First-principles data

LaSiGeTaO8 (I-4m2) by SevenNet-l3i5+D3(BJ) (machine-learned potential) -> formation enthalpy -2.63 eV atom⁻¹
CuNi2 (P-3m1, no. 164) by PET-OMat-S (machine-learned potential) -> formation enthalpy 0.02 eV atom⁻¹
Cs3RbSe6 (Cm) by DFT-PBEsol -> formation enthalpy -0.82 eV atom⁻¹
Co3IrPd (P2/m, no. 10) by DFT-PBE (remark: doubtful: it includes the strain energy of another functional's geometry) -> formation enthalpy 0.12 eV atom⁻¹
Sn2CuAu (Pnnm, no. 58) by rev-vdW-DF2 (remark: doubtful: it includes the strain energy of another functional's geometry) -> formation enthalpy -0.01 eV atom⁻¹
ordered Na0.5Li0.5NbO3 (R3, no. 146) by DFT-PBE (remark: doubtful: it includes the strain energy of another functional's geometry) -> formation enthalpy -2.51 eV atom⁻¹
GaIn5As3Sb3 (Pm, no. 6) by DFT-PBEsol -> formation enthalpy -0.11 eV atom⁻¹
SnHgNb3Ta3 (R3, no. 146) by SevenNet-l3i5 (machine-learned potential) -> formation enthalpy 0.01 eV atom⁻¹
InAlO3 (R32) by SevenNet-0 (machine-learned potential) -> formation enthalpy -2.23 eV atom⁻¹
Cd2MgO3 (Cm, no. 8) by DFT-PBEsol -> formation enthalpy -1.56 eV atom⁻¹
ordered In0.5Ga0.5Sb (P3m1, no. 156) by DFT-PBE (remark: doubtful: it includes the strain energy of another functional's geometry) -> formation enthalpy -0.10 eV atom⁻¹
InSc2N3 (P-3m1, no. 164) by DFT-PBE -> formation enthalpy -1.15 eV atom⁻¹